Computed values

With AMSET (on r2SCAN's bands), we obtain for wurtzite-derived Zn$_{3}$MoN$_{4}$ (wavelength: 355, thickness: 2000, diameter: 50, bias: 3, gap: HSE06, bands: semilocal, shift: -0.79) (remark: with an input set by hand) a photodiode electron mobility μ$_{n}$ of 18.9 cm² V⁻¹ s⁻¹.
With AMSET (on r2SCAN's bands), we obtain for orthorhombic magnesium silicon nitride a photodiode electron mobility μ$_{n}$ of 343.2 cm² V⁻¹ s⁻¹ and a hole drift mobility in the photodiode of 32.0 cm² V⁻¹ s⁻¹.
Calculations on KC$_{2}$N$_{3}$ (potassium dicyanamide) (P2$_{1}$/c) with AMSET (on r2SCAN's bands) yield a photodiode electron mobility μ$_{n}$ of 0.1 cm² V⁻¹ s⁻¹ and a hole drift mobility in the photodiode of 0.1 cm² V⁻¹ s⁻¹.
Calculations on ilmenite magnesium metastannate (wavelength: 213, thickness: 1200, diameter: 40, bias: 3, gap: G0W0, bands: semilocal) with AMSET (on r2SCAN's bands) yield a photodiode electron mobility μ$_{n}$ of 226.8 cm² V⁻¹ s⁻¹ and a hole drift mobility in the photodiode of 8.8 cm² V⁻¹ s⁻¹.
With AMSET (on r2SCAN's bands), we obtain for Pb3O4 (Pbam) a photodiode electron mobility μ$_{n}$ of 29.4 cm² V⁻¹ s⁻¹ and a hole drift mobility in the photodiode of 32.4 cm² V⁻¹ s⁻¹.
With AMSET (on r2SCAN's bands), we obtain for LuAl$_{3}$C$_{3}$ (P6$_{3}$/mmc) (wavelength: 670, thickness: 2500, diameter: 30, bias: 5, gap: HSE06, bands: semilocal, permittivity: 25) (remark: with an input set by hand) a photodiode electron mobility μ$_{n}$ of 188.1 cm² V⁻¹ s⁻¹ and a hole drift mobility in the photodiode of 149.6 cm² V⁻¹ s⁻¹.
Calculations on Ba$_{2}$SrMoO$_{6}$ (P2$_{1}$/c) (wavelength: 248, thickness: 2000, diameter: 50, bias: 3, gap: HSE06, bands: hse06) with AMSET (on HSE06's bands) yield a photodiode electron mobility μ$_{n}$ of 16.1 cm² V⁻¹ s⁻¹ and a hole drift mobility in the photodiode of 1.4 cm² V⁻¹ s⁻¹.
With AMSET (on HSE06's bands), we obtain for RuPSe (P21/c) (wavelength: 850, thickness: 800, diameter: 10, bias: 2.8, gap: HSE06, bands: hse06, shift: -0.29) (remark: with an input set by hand) a photodiode electron mobility μ$_{n}$ of 56.4 cm² V⁻¹ s⁻¹ and a hole drift mobility in the photodiode of 206.0 cm² V⁻¹ s⁻¹.
With AMSET (on r2SCAN's bands), we obtain for BaZn$_{2}$As$_{2}$ (Pnma) a photodiode electron mobility μ$_{n}$ of 91.1 cm² V⁻¹ s⁻¹ and a hole drift mobility in the photodiode of 78.2 cm² V⁻¹ s⁻¹.
With AMSET (on HSE06's bands), we obtain for MgIn$_{2}$SnN$_{4}$ (I$\bar{4}$2m) a photodiode electron mobility μ$_{n}$ of 1864.0 cm² V⁻¹ s⁻¹ and a hole drift mobility in the photodiode of 73.8 cm² V⁻¹ s⁻¹.
With AMSET (on r2SCAN's bands), we obtain for arsenopyrite-type RuAsS (wavelength: 355, thickness: 2000, diameter: 50, bias: 3, gap: HSE06, bands: semilocal) a photodiode electron mobility μ$_{n}$ of 57.7 cm² V⁻¹ s⁻¹ and a hole drift mobility in the photodiode of 60.5 cm² V⁻¹ s⁻¹.
With AMSET (on HSE06's bands), we obtain for BaGe$_{2}$P$_{2}$ (P4$_{2}$mc) a photodiode electron mobility μ$_{n}$ of 108.7 cm² V⁻¹ s⁻¹ and a hole drift mobility in the photodiode of 104.0 cm² V⁻¹ s⁻¹.
With AMSET (on r2SCAN's bands), we obtain for SrCu$_{2}$O$_{2}$ (I4$_{1}$/amd) a photodiode electron mobility μ$_{n}$ of 9.9 cm² V⁻¹ s⁻¹ and a hole drift mobility in the photodiode of 2.7 cm² V⁻¹ s⁻¹.
With AMSET (on r2SCAN's bands), we obtain for BaSrPb2O6 (Pmc21) a photodiode electron mobility μ$_{n}$ of 33.0 cm² V⁻¹ s⁻¹ and a hole drift mobility in the photodiode of 9.7 cm² V⁻¹ s⁻¹.
Calculations on Ca$_{2}$PbO$_{4}$ (dicalcium lead tetraoxide) (Pbam) with AMSET (on r2SCAN's bands) yield a photodiode electron mobility μ$_{n}$ of 83.9 cm² V⁻¹ s⁻¹ and a hole drift mobility in the photodiode of 6.6 cm² V⁻¹ s⁻¹.
Calculations on FePS (P21/c) with AMSET (on HSE06's bands) yield a photodiode electron mobility μ$_{n}$ of 47.1 cm² V⁻¹ s⁻¹ and a hole drift mobility in the photodiode of 650.1 cm² V⁻¹ s⁻¹.